DFT results

BrClK$_2$ (space group P4/mmm), (1+1) SL by r2SCAN meta-GGA → density 2.381 g/cm3, average nearest-neighbor distance 3.231 Å, cell parameter a 4.570 Å, c-axis length 6.463 Å, mean interatomic distance between bromine and its 6 nearest neighbouring atoms 3.231 Å, mean interatomic distance between chlorine and its 6 nearest neighbouring atoms 3.231 Å
TiPtCuAu (space group I-4m2) by r2SCAN meta-GGA → density 14.00 g/cm3, average nearest-neighbor distance 2.732 Å, cell parameter a 3.863 Å, c-axis length 8.004 Å, mean interatomic distance between copper and its 12 nearest neighbouring atoms 2.765 Å
LuN$_4$Ta$_2$Y (space group P$\bar{3}$m1), (1+1) SL by r2SCAN meta-GGA → density 11.94 g/cm3, average nearest-neighbor distance 2.260 Å, cell parameter a 3.156 Å, c-axis length 10.99 Å, mean interatomic distance between lutetium and its 6 nearest neighbouring atoms 2.300 Å, mean interatomic distance between yttrium and its 6 nearest neighbouring atoms 2.347 Å
AlGaO$_2$Ti$_4$ (space group P$\bar{3}$m1), (2+2) SL by r2SCAN meta-GGA → density 5.213 g/cm3, average nearest-neighbor distance 2.286 Å, cell parameter a 2.899 Å, c-axis length 28.02 Å, mean interatomic distance between aluminum and its 12 nearest neighbouring atoms 2.834 Å, mean interatomic distance between gallium and its 12 nearest neighbouring atoms 2.816 Å
Al$_3$CuPt$_2$ (space group Cmmm) by r2SCAN meta-GGA → density 10.63 g/cm3, average nearest-neighbor distance 2.610 Å, cell parameter a 4.153 Å, unit cell dimension b 12.48 Å, c-axis length 3.222 Å, mean interatomic distance between platinum and its 14 nearest neighbouring atoms 2.809 Å
TiNiPt2AlGa (space group Pmm2), 2 + 2 superlattice by r2SCAN meta-GGA → density 11.58 g/cm3, average nearest-neighbor distance 2.571 Å, cell parameter a 3.871 Å, unit cell dimension b 3.915 Å, c-axis length 22.46 Å, mean interatomic distance between aluminum and its 12 nearest neighbouring atoms 2.697 Å
CaCsMgRbSb$_2$ (space group Pm), (2+2) SL by r2SCAN meta-GGA → density 3.745 g/cm3, average nearest-neighbor distance 3.340 Å, cell parameter a 8.776 Å, unit cell dimension b 5.156 Å, c-axis length 10.31 Å, conventional-cell β 90.14 °
Al$_2$CrGa$_2$Ti$_4$W (space group P2/m), (2+2) SL by DFT (PBEsol) → density 6.606 g/cm3, average nearest-neighbor distance 2.558 Å, cell parameter a 6.786 Å, unit cell dimension b 3.385 Å, c-axis length 6.792 Å, conventional-cell β 90.09 °
CaO$_6$SrTi$_2$ (space group P4/mmm), (1+1) SL by HSE06 hybrid DFT → density 4.569 g/cm3, average nearest-neighbor distance 2.088 Å, cell parameter a 3.872 Å, c-axis length 7.741 Å, mean interatomic distance between strontium and its 12 nearest neighbouring atoms 2.758 Å, mean interatomic distance between calcium and its 12 nearest neighbouring atoms 2.718 Å
WMoRuRh (space group P4mm), 1 + 1 superlattice by r2SCAN meta-GGA → density 13.69 g/cm3, average nearest-neighbor distance 2.729 Å, cell parameter a 2.759 Å, c-axis length 7.712 Å, mean interatomic distance between rhodium and its 12 nearest neighbouring atoms 2.761 Å, mean interatomic distance between ruthenium and its 12 nearest neighbouring atoms 2.735 Å
AuCdTi$_2$ (space group P4mm), (1+1) SL by r2SCAN meta-GGA → density 9.558 g/cm3, average nearest-neighbor distance 2.810 Å, cell parameter a 3.305 Å, c-axis length 6.445 Å, mean interatomic distance between gold and its 14 nearest neighbouring atoms 3.019 Å, mean interatomic distance between cadmium and its 14 nearest neighbouring atoms 3.052 Å
zinc cyanamide (space group R$\bar{3}$m) by r2SCAN meta-GGA → density 4.118 g/cm3, average nearest-neighbor distance 1.465 Å, cell parameter a 3.240 Å, c-axis length 14.03 Å, mean interatomic distance between zinc and its 6 nearest neighbouring atoms 2.175 Å